Calculated properties

## orthorhombic Y2Re4SnGeC2 in #38
PBEsol results
energy of formation: -0.15 eV per atom

## Pb3Zr2TiO9 in Amm2
PBE results
energy of formation: -2.41 eV per atom

## monoclinic ordered NiSi0.25Ge0.75 in #6
PBE results
energy of formation: -0.35 eV per atom

## hexagonal WSeS (tungsten sulfoselenide) in #187
PBE results
remark: doubtful: it includes the strain energy of another functional's geometry
energy of formation: -0.65 eV per atom

## In2TeS in R-3m
PBE results
energy of formation: -0.32 eV per atom

## monoclinic BaSr3V2O8 in #8
PBE+U results
energy of formation: -2.99 eV per atom

## TiSnSe4, sheet
SevenNet-l3i5 (machine-learned potential) results
energy of formation: -0.73 eV per atom

## monoclinic SnGeSb4Te8 in #8
PBE results
remark: doubtful: it includes the strain energy of another functional's geometry
energy of formation: -0.05 eV per atom

## orthorhombic ZrVMn in #74
r2SCAN+rVV10 results
remark: doubtful: it includes the strain energy of another functional's geometry
energy of formation: -0.04 eV per atom

## trigonal Al4TeSe2S in #156
PBE+D4 results
energy of formation: -0.62 eV per atom

## rock-salt cesium chloride
PBE results
energy of formation: -2.02 eV per atom
experiment: CsCl (CsCl type, Pm-3m): formation enthalpy -433 kJ/mol (298 K)

## PtNiGeSi in Pm
PBE results
energy of formation: -0.46 eV per atom

## orthorhombic Sr2ZrTiO6 in #38, started as Amm2
PBE results
energy of formation: -3.18 eV per atom

## tetragonal Sr2TiSnO6 in #123
r2SCAN results
remark: doubtful: it includes the strain energy of another functional's geometry
energy of formation: -2.94 eV per atom

## monoclinic TaPtNi2Si4 in #6
PBEsol results
energy of formation: -0.42 eV per atom

## ZnBi2SiO6 in R3
PBEsol results
energy of formation: -1.76 eV per atom

## Ba2La2CuO6 in I4/mmm
PBEsol results
energy of formation: -2.57 eV per atom

## Cd3SSe2 in I-4m2
optB88-vdW results
energy of formation: -0.67 eV per atom

## orthorhombic BaSnSTe in #25
r2SCAN results
remark: doubtful: it includes the strain energy of another functional's geometry
energy of formation: -1.12 eV per atom

## rhombohedral Ga4Al3As7 in #160
LDA results
remark: doubtful: it includes the strain energy of another functional's geometry
energy of formation: -0.40 eV per atom

## AlYSc2O6 in R32
SCAN results
remark: doubtful: it includes the strain energy of another functional's geometry
energy of formation: -3.56 eV per atom

## CoFe in R-3m
PBE results
remark: doubtful: it includes the strain energy of another functional's geometry
energy of formation: 0.10 eV per atom

## Li4Cd2CS2 in P4/mmm
PBE results
energy of formation: -0.28 eV per atom

## rhombohedral Ta4Nb2Ni7 in #166
PBE results
energy of formation: -0.26 eV per atom